Simulation summary

Crystal  Space group  Theory  Electron m* at 21° relative to [10−1] [m0]  me* at 10° from the (010) plane normal [m0]  Electron m* at 15° relative to [101] [m0]
CaTh(PO4)2 (calcium thorium phosphate)  P-1  DFT (r2SCAN)  13  20  35